First-principles data

Formula & Symmetry & Case & Method & Remark & Result & measured \\
\hline
InCd$_2$AgSe$_4$ & I-4 & - & r2SCAN+rVV10 & - & theoretical band gap 0.6 eV & - \\
Ti$_2$ZrSb$_3$ & P6$_3$/mmc & - & DFT (r2SCAN) & - & magnetic moment 0.0 μB/atom & - \\
LiCoC$_2$N$_4$ & P-3m1 & spin polarisation off & DFT (r2SCAN) & - & volume 9 Å³/atom & - \\
GaNiZr & P6$_3$/mmc & - & DFT (r2SCAN) & - & density 7.67 g/cm³; energy above competing phases 92 meV/atom; cohesive energy 4.99 eV/atom; states at Fermi level 0.86 per eV per atom & - \\
NiFeSi$_2$ & P2$_1$ & - & DFT (PBE) & - & volume 11 Å³/atom & - \\
HfPbF$_7$ & Pm & - & DFT (PBE) & - & share of Pb s in the valence edge 35 % & - \\
TcMgH$_8$ & P-1 & - & DFT (r2SCAN) & - & density 2.75 g/cm³; energy above competing phases 53 meV/atom; cohesive energy 2.76 eV/atom & - \\
Ca$_2$Cs$_2$BrCl$_5$ & P4/m & - & hybrid DFT (HSE06) & - & theoretical least direct gap 6.83 eV & - \\
full-Heusler VFe$_2$Si & - & transition: Néel & r2SCAN linear response, mean field & - & mean-field Néel temperature by linear response 482 K & - \\
VCoO$_4$ & Cmcm & - & DFT (r2SCAN) & - & density 4.55 g/cm³; energy above competing phases 16 meV/atom; cohesive energy 5.44 eV/atom & - \\
spinel CdLu$_2$S$_4$ & - & - & DFT (PBE) & - & density 5.70 g/cm³; energy above competing phases -14 meV/atom; cohesive energy 4.70 eV/atom & density 5.91 g/cm³ (spinel, calculated from lattice parameters) \\
U$_5$Ce$_2$O$_{13}$ & R-3m & - & r2SCAN+U & the magnetic order is undecided & largest atomic moment 1.73 μB; magnetisation 0.41 T & - \\
MnZnLi$_2$F$_6$ & R-3 & - & r2SCAN+U & - & density 3.70 g/cm³; energy above competing phases 22 meV/atom & - \\
Li$_4$SbO$_5$ & P1 & - & a learned potential, on a structure that the potential relaxed and DFT didn't & - & volume by a learned potential, on a structure that it relaxed and DFT didn't 9.54 Å³ per atom; formation energy by a learned potential, on a structure that it relaxed and DFT didn't -1.957 eV per atom; energy above rivals by a learned potential, on a structure that it relaxed and DFT didn't 73 meV per atom & - \\
OsTc$_2$C & P3m1 & - & DFT (r2SCAN) & - & formation energy -0.1 eV/atom & - \\
Fe$_3$O$_5$ & C2/c & - & r2SCAN+U & - & density 4.99 g/cm³; energy above competing phases 88 meV/atom; states at Fermi level 0.01 per eV per atom & - \\
Ni$_4$LiO$_5$ & I4/m & - & DFT (r2SCAN) & - & density 6.13 g/cm³; energy above competing phases 29 meV/atom; cohesive energy 4.74 eV/atom; states at Fermi level 0.29 per eV per atom & - \\
Co$_2$O$_5$P & I4$_1$/amd & - & DFT (r2SCAN) & - & magnetic moment 0.0 μB/atom & - \\
Sn$_3$TlAuNa$_4$ & Cc & - & DFT (PBE) & - & theoretical least direct gap 0.26 eV & - \\
MnCuKS$_2$ & Cmmm & - & DFT (PBE) & - & magnetic moment 0.0 μB/atom & - \\
ReTa & Pm-3m & spin polarisation off & DFT (r2SCAN) & - & density 18.84 g/cm³; cohesive energy 8.26 eV/atom; states at Fermi level 0.21 per eV per atom & - \\
Pt$_9$Ca$_2$B$_6$ & P6/mmm & - & DFT (r2SCAN) & - & volume 15 Å³/atom & - \\
Fe$_5$Pb$_2$Na$_2$O$_{11}$ & P1 & - & r2SCAN+rVV10 & - & theoretical least direct gap 0.93 eV & - \\
Zn$_8$Hf$_4$La & P6/mmm & - & DFT (r2SCAN) & - & energy above competing phases 29 meV/atom & - \\